Simulation summary

- ordered InP0.5Sb0.5 (R3m), Cd dopant on an In site (Cd_In) (next to 1 P and 3 Sb), 1 in 14: DFT (PBEsol) length of lattice vector a 4.342 angstrom, cell length c 21.79 angstrom, ⟨d⟩ from the doped site to its 4 NNs 2.678 angstrom, change in cell volume per atom -0.702 %
- ordered W0.5Mo0.5Te2 (P-6m2), Bi dopant on a Te site (Bi_Te) (next to 3 W), 25% Bi: rev-vdW-DF2 length of lattice vector a 3.470 angstrom, cell length c 14.62 angstrom, ⟨d⟩ from the doped site to its 3 NNs 2.960 angstrom, change in cell volume per atom 0.051 %
- Al4PBi2Sb (P3m1): r2SCAN meta-GGA length of lattice vector a 4.290 angstrom, cell length c 14.19 angstrom
- In2Ga2AlP5 (Cm): DFT (PBEsol) length of lattice vector a 6.881 angstrom, cell length b 3.973 angstrom, cell length c 16.42 angstrom
- Na4Pd3AuPb4 (C222): DFT (PBEsol) length of lattice vector a 9.222 angstrom, cell length b 10.33 angstrom, cell length c 5.637 angstrom
- ZrSnS4 (P3m1), N dopant on a S site (N_S) (site 3 of 8), 1 in 24: PBE+D3(BJ) length of lattice vector a 3.640 angstrom, cell length c 23.16 angstrom, ⟨d⟩ from the doped site to its 3 NNs 2.202 angstrom, change in cell volume per atom -0.909 %
- ordered In0.5Al0.5P, thin film exposing the (11-20) face, about 8 Å thick ({110} on the underlying cubic axes): DFT (PBE) length of lattice vector a 7.010 angstrom, cell length b 7.019 angstrom, mean nearest-neighbor separation 2.404 angstrom, separation of the outermost nuclei along the surface normal 6.822 angstrom
- TaNb2CN2 (P3m1), Sn dopant on a Nb site (Sn_Nb) (next to 3 C and 3 N), 1 in 8: DFT (PBE) length of lattice vector a 3.010 angstrom, cell length c 8.697 angstrom, ⟨d⟩ from the doped site to its 6 NNs 2.425 angstrom, change in cell volume per atom 2.224 %